First-principles data

With r2SCAN+D3(BJ), we obtain for CdHgTe₂ (space group No. 8) (39% unlike-species pairs, Cm ordering) an E_f of -0.35 eV atom⁻¹.

With WC, we obtain for cementite (Fe₃C) (remark: doubtful: it includes the strain energy of another functional's geometry) an E_f of 0.01 eV atom⁻¹. Experiment gives it a formation enthalpy of 5 kcal/mol (298 K).

With DFT (LDA), we obtain for InGaSb₂ (space group No. 156) an E_f of -0.10 eV atom⁻¹.

Calculations on La₄SbBi₃ (space group No. 221) with PET-MAD-S 1.6 (machine-learned potential) yield an E_f of -1.34 eV atom⁻¹.

Calculations on Ge3Cd3STe5 (space group Pmmm) with DFT-r2SCAN (remark: doubtful: it includes the strain energy of another functional's geometry) yield an E_f of -0.22 eV atom⁻¹.

With rSCAN, we obtain for FeIn2 (space group Fmmm) (remark: doubtful: it includes the strain energy of another functional's geometry) an E_f of 0.09 eV atom⁻¹.

With DFT-r2SCAN, we obtain for B₅P₂As₂Sb (space group No. 44) an E_f of -0.09 eV atom⁻¹.

Calculations on CsCl-type InBi with PW91 (remark: doubtful: it includes the strain energy of another functional's geometry) yield an E_f of 0.07 eV atom⁻¹.

With SCAN, we obtain for Ti₂GeO (space group No. 65) (remark: doubtful: it includes the strain energy of another functional's geometry) an E_f of -1.38 eV atom⁻¹.

With DFT-r2SCAN, we obtain for ZrOSe (space group No. 216) an E_f of -1.70 eV atom⁻¹.

With PET-OMAD-S (machine-learned potential), we obtain for TaWAl₆ (space group No. 123) an E_f of -0.22 eV atom⁻¹.

With SevenNet-0 (machine-learned potential), we obtain for Sc₂BiAlO₆ (space group No. 187) an E_f of -2.58 eV atom⁻¹.

With MACE-MPA-0 (machine-learned potential), we obtain for NbReGe₂Si₂ (space group No. 8) an E_f of -0.25 eV atom⁻¹.

With PET-OMAD-S (machine-learned potential), we obtain for Ga₅NSb₄ (space group No. 123) an E_f of 0.32 eV atom⁻¹.

Calculations on PbSi₉ (space group No. 5) with MACE-MPA-0 (machine-learned potential) yield an E_f of 0.38 eV atom⁻¹.

With DFT-PBEsol, we obtain for MnNi₂Co (space group No. 156) an E_f of 0.01 eV atom⁻¹.

With PET-OMat-S (machine-learned potential), we obtain for Mn5Co4Ni (space group P4/mmm) an E_f of -0.06 eV atom⁻¹.

Calculations on VMn2AlO6 (space group R3) with BLYP (remark: not the ground state; doubtful: it includes the strain energy of another functional's geometry) yield an E_f of -2.41 eV atom⁻¹.

Calculations on NaSH (space group No. 57) with SevenNet-l3i5 (machine-learned potential) yield an E_f of -0.68 eV atom⁻¹. In the lab, NaSH (R-3m) shows a formation enthalpy of -238.9 kJ/mol (298.15 K).

Calculations on RuNiSi₄ (space group No. 123) with DFT-PBEsol yield an E_f of -0.43 eV atom⁻¹.

Calculations on CuAlCl₂Br₂ (space group No. 8) with PET-MAD-S 1.6+D3(BJ) (machine-learned potential) yield an E_f of -1.19 eV atom⁻¹.

Calculations on Mg₂CrMoO₈ (space group No. 119) with DFT-r2SCAN (remark: doubtful) yield an E_f of -2.30 eV atom⁻¹.

Calculations on BiO₂ (space group No. 136) (relaxed from the rutile structure) with DFT-r2SCAN yield an E_f of -1.04 eV atom⁻¹.

Calculations on cubic GeTiO₃ with DFT-PBEsol yield an E_f of -2.07 eV atom⁻¹.

With revPBE+D3(BJ), we obtain for AgZn (space group No. 123) (input structure: Cmmm, No. 65) an E_f of -0.07 eV atom⁻¹. Measurements on AgZn (phase not stated) find a formation enthalpy of -14.2 kJ/mol, or -0.0737 eV/atom (298 K).

With MACE-MPA-0 (machine-learned potential), we obtain for Fe₅CoPtNi (space group No. 123) an E_f of -0.03 eV atom⁻¹.

With DFT-PBEsol, we obtain for InGaAsSb (space group Pmn21) an E_f of -0.14 eV atom⁻¹.

Calculations on MgHg₃S₄ (space group No. 6) with DFT-r2SCAN yield an E_f of -0.55 eV atom⁻¹.

Calculations on La₂Co₂I (space group No. 187) with BLYP (remark: doubtful: it includes the strain energy of another functional's geometry) yield an E_f of -0.60 eV atom⁻¹.

With DFT-PBEsol, we obtain for BiTiO3 (space group R-3c) an E_f of -2.15 eV atom⁻¹.

With PBE+U, we obtain for GdTl₉S₆ (space group No. 87) an E_f of -0.76 eV atom⁻¹.

Calculations on Pd₅AuSn₂ (space group No. 38) with WC (remark: doubtful: it includes the strain energy of another functional's geometry) yield an E_f of -0.44 eV atom⁻¹.